First-principles data

| compound | space group | system | functional | calculated energy gap [eV] |
|---|---|---|---|---|
| SbVTe4 | Pmn21 | -2% biaxial strain in the (001) plane | PBE+D3(BJ) | 0.0 |